First-principles data

Formula	System	Functional	Remark	log10 of the reactive sticking probability at 400 °C
hydroxylated monoclinic ZrO2(-111), with 4.5 bridging OH per nm²	reaction [C4H9S]* + MoCl5 → Cl* + [C4H9S]MoCl4 at a full inhibitor layer of butanethiol (bound by BuSH + OH* → C4H9S* + H2O; 3.0 per nm²), less one molecule per cell,, 1.33 nm² cell, gas at 10 Pa	transition-state theory on rev-vdW-DF2//r²SCAN+rVV10	not checked against measurements; no saddle was found; the products lie above the transition state; with estimated vibrations	0.0